Computed values

1. gaseous SbMe2(NHMe), name: dimethyl(methylamido)antimony: ωB97M-V//ωB97X-D3(BJ) (remark: not checked against measurements) vertical ionization potential 8.36 eV, first adiabatic ionization energy 7.58 eV
2. gaseous ClNO, name: nitrosyl chloride: B2GP-PLYP-D3(BJ)//ωB97X-D3(BJ) (remark: not checked against measurements) vertical ionization potential 11.32 eV, first adiabatic ionization energy (cation fragmented but still loosely held together) 10.47 eV, vertical electron affinity 1.12 eV, adiabatic EA (anion relaxes to weakly associated fragments) 2.21 eV, anion VDE (anion is a weakly bound complex of fragments) 3.46 eV
3. gaseous Ga(NCO), name: (isocyanato)gallium: r²SCAN-D4//ωB97X-D3(BJ) (remark: not checked against measurements) vertical ionization potential 10.21 eV, first adiabatic ionization energy 9.68 eV, vertical electron affinity 0.35 eV, AEA 0.43 eV, anion VDE 0.57 eV
4. gaseous BrCl, name: bromine monochloride: ωB97M-V//ωB97X-D3(BJ) (remark: not checked against measurements) vertical ionization potential 10.88 eV, first adiabatic ionization energy 10.79 eV, vertical electron affinity 1.04 eV, AEA 2.54 eV
5. gaseous PtMe3, name: trimethylplatinum: PBE0-D3(BJ)//ωB97X-D3(BJ) (remark: not checked against measurements) vertical ionization potential 7.47 eV, first adiabatic ionization energy 6.51 eV, vertical electron affinity 0.95 eV, AEA 1.85 eV, anion VDE 2.51 eV
6. gaseous S2F10, name: disulfur decafluoride: B2GP-PLYP-D3(BJ)//ωB97X-D3(BJ) vertical ionization potential 13.32 eV, first adiabatic ionization energy 11.27 eV, AEA 3.26 eV
7. gaseous PdOCl, name: chlorooxopalladium: CCSD(T)//ωB97X-D3(BJ) (remark: not checked against measurements) vertical ionization potential 10.76 eV, first adiabatic ionization energy 10.73 eV, vertical electron affinity 3.34 eV, AEA 3.41 eV, anion VDE 3.48 eV
8. gaseous IrH2, name: iridium dihydride: CCSD(T)//ωB97X-D3(BJ) (remark: not checked against measurements) vertical ionization potential 8.83 eV, first adiabatic ionization energy 8.78 eV, vertical electron affinity 1.06 eV
9. gaseous CuCl(py), name: chloro(pyridine)copper: r²SCAN-D4//ωB97X-D3(BJ) (remark: not checked against measurements; the double hybrid and the other functionals disagree) vertical ionization potential 8.28 eV, first adiabatic ionization energy 8.21 eV
10. gaseous ReS2, name: rhenium disulfide: CCSD(T)//ωB97X-D3(BJ) (remark: not checked against measurements; spin-contaminated) vertical ionization potential 8.69 eV
11. gaseous Co(SiCl3), name: (trichlorosilyl)cobalt: ωB97M-V//ωB97X-D3(BJ) (remark: not checked against measurements) vertical ionization potential 8.54 eV
12. gaseous IrCp(NMe3), name: (cyclopentadienyl)(trimethylamine)iridium: PBE0-D3(BJ)//ωB97X-D3(BJ) (remark: not checked against measurements; an electronic state is unsure) vertical ionization potential 5.55 eV
13. gaseous SiMe2I, name: iododimethylsilicon: PBE0-D3(BJ)//ωB97X-D3(BJ) (remark: not checked against measurements) vertical ionization potential 7.64 eV, first adiabatic ionization energy 6.67 eV, vertical electron affinity 0.88 eV, AEA 1.66 eV, anion VDE 2.29 eV
14. gaseous Zn(NH2), name: amidozinc: PBE0-D3(BJ)//ωB97X-D3(BJ) (remark: not checked against measurements) vertical ionization potential 8.07 eV, first adiabatic ionization energy 8.02 eV, vertical electron affinity 1.04 eV, AEA 1.13 eV, anion VDE 1.21 eV
15. gaseous InMe2Br, name: bromodimethylindium: PBE0-D3(BJ)//ωB97X-D3(BJ) (remark: not checked against measurements) vertical ionization potential 9.20 eV, first adiabatic ionization energy 8.71 eV, AEA 0.89 eV, anion VDE 1.77 eV
16. gaseous YI2, name: yttrium diiodide: B2GP-PLYP-D3(BJ)//ωB97X-D3(BJ) (remark: not checked against measurements) vertical ionization potential 6.50 eV, first adiabatic ionization energy 6.45 eV, AEA 1.71 eV
17. gaseous InMeF2, name: difluoro(methyl)indium: B2GP-PLYP-D3(BJ)//ωB97X-D3(BJ) (remark: not checked against measurements) vertical ionization potential 11.70 eV, first adiabatic ionization energy 10.53 eV, vertical electron affinity 0.30 eV, AEA 1.39 eV, anion VDE 2.36 eV
18. gaseous In(SH), name: (sulfanyl)indium: CCSD(T)//ωB97X-D3(BJ) (remark: not checked against measurements) vertical ionization potential 8.57 eV, first adiabatic ionization energy 8.57 eV, vertical electron affinity 0.37 eV, AEA 0.45 eV, anion VDE 0.48 eV
19. gaseous WBr5, name: tungsten pentabromide: CCSD(T)//ωB97X-D3(BJ) (remark: not checked against measurements) vertical ionization potential 8.27 eV, first adiabatic ionization energy 8.28 eV, vertical electron affinity 3.26 eV, AEA 3.56 eV, anion VDE 3.59 eV
20. gaseous Bi(SiH3), name: (silyl)bismuth: r²SCAN-D4//ωB97X-D3(BJ) (remark: not checked against measurements) vertical ionization potential 7.88 eV, first adiabatic ionization energy 7.73 eV, vertical electron affinity 1.46 eV, AEA 1.56 eV, anion VDE 1.61 eV
21. gaseous AsH2(vinyl), name: vinylarsine: ωB97M-V//ωB97X-D3(BJ) (remark: not checked against measurements) vertical ionization potential 9.70 eV, first adiabatic ionization energy 8.80 eV
22. gaseous AlMeEt, name: ethyl(methyl)aluminium: ωB97M-V//ωB97X-D3(BJ) (remark: not checked against measurements) vertical ionization potential 6.77 eV, vertical electron affinity 0.67 eV, AEA 0.98 eV, anion VDE 1.18 eV
23. gaseous RuF4, name: ruthenium tetrafluoride: PBE0-D3(BJ)//ωB97X-D3(BJ) (remark: not checked against measurements) vertical ionization potential 12.56 eV, vertical electron affinity 3.88 eV, AEA 4.25 eV, anion VDE 4.41 eV
24. gaseous Si(NiPr2), name: (diisopropylamido)silicon: PBE0-D3(BJ)//ωB97X-D3(BJ) (remark: not checked against measurements) vertical ionization potential 6.31 eV, first adiabatic ionization energy 5.88 eV